Simulation summary

Calculations on Pb$_2$MnN$_2$ (I4/mmm) with DFT (PBEsol) yield a magnetic moment of 0.6 μB/atom.